First-principles data

compound; system; functional; remark; initial-state O 1s binding-energy shift (relative to its element's mean in the defect-free film) [eV]; initial-state O 1s binding-energy shift (relative to the same atom without the defect) [eV]
InGaZnO4 (amorphous, quench rate = 3 K/ps); "O atom (neighbours Ga at 1.92 Å (which has 5 O), Zn at 1.97 Å (3 O), In at 2.30 Å (5 O), In at 2.37 Å (6 O); 3.67 Å from the defect) at an O vacancy (charge +2; the missing O was bonded to 1 In, 1 Ga and 1 Zn; nearest metals Zn at 2.3 Å, Zn at 2.8 Å, Ga at 3.0 Å, Ga at 3.0 Å and In at 3.2 Å)"; r²SCAN; "not checked against measurements; a learned potential made the glass; without the cell's charged background, about 0.2 eV higher per unit of positive charge; with the core hole its sign may differ"; 0.78; 0.75